formula, case, method, remark, areal density of contacts from the film's Zr to the electrode's Si [per nm²], shortest length of contacts from the film's Zr to the electrode's Si [Å], mean length of contacts from the film's Zr to the electrode's Si [Å]
shorted capacitor of monoclinic (P21/c) Hf0.5Zr0.5O2 (001) between Si-ended CoSi2(001) electrodes, "8 cation planes thick, ordered alloy, clamped to the polar phase's lattice, twofold axis a along the polar phase's long axis, fluorite-type CoSi2 strained to fit the film, abrupt single-domain model, at the narrower of its two interfaces", r2SCAN+rVV10, not checked against measurements; the electrode is strained by up to 5.1%, 15.1, 3.05, 3.25